Al₂Nb₃Ti₃C₄ (P3̄m1) by rSCAN (remark: doubtful: it includes the strain energy of another functional's geometry) → ΔEf -0.84 eV atom⁻¹
Sr2HfSnO6 (P4/mmm), at 2 GPa by PBEsol → volume per atom 13.5 Å^3/atom
BiPbLi (F4̄3m) by MACE-MPA-0 (machine-learned potential) (remark: without LO-TO splitting) → highest phonon wavenumber at q = 0 (without LO–TO splitting) 156 cm^-1
NiCoRu (P2₁/m), (100) in-plane biaxial strain of +1.5%, no out-of-plane cell relaxation by PBE → D(E) averaged from about 0.2 eV below to about 0.2 eV above EF 1.453 states/eV per atom, DOS spin polarization near EF -16.79 %, maximum site-projected spin moment 1.210 Bohr magnetons